First-principles data

[vdW-DF-cx] Cu1 Ni1 Pt1 Ru1 in Pmmm (remark: doubtful: the cell and its end members may not have kept one structure): PtNiCu2–PtNiRu2 mixing energy (P4/mmm endmembers as reference) = 141.3 meV atom⁻¹